First-principles data

## RuSrSbO6 [P-31m]
r2SCAN meta-GGA results
net magnetic moment: 0.00 μB/atom

## Y2O2Te [I4/mmm]
HSE06 hybrid DFT results
net magnetic moment: 0.00 μB/atom